Q: What does LDA give for In2GaAlAs2P2 (Pmm2) (+1.5% shear strain between [100] and [010])?
A: The direction-averaged hole mass m$_h$ (harmonic mean) is 0.139 m0, the strain energy per atom is 0.420 meV/atom and the tangential stress is 0.380 GPa.

Task: estimate the SCAN result for HfO2 (P42/nmc) (remark: doubtful).
Answer: direction-averaged hole mass m$_h$ (harmonic mean) 1.248 m0

Q: What does PBE give for Al$_3$GaO$_6$ (R$\bar{3}$) (+1% [11$\bar{2}$0] uniaxial strain) (remark: doubtful)?
A: The direction-averaged hole mass m$_h$ (harmonic mean) is 1.937 m0.

Task: estimate the PW91 result for TiMoN2F4 (Amm2) (remark: doubtful).
Answer: direction-averaged hole mass m$_h$ (harmonic mean) 0.658 m0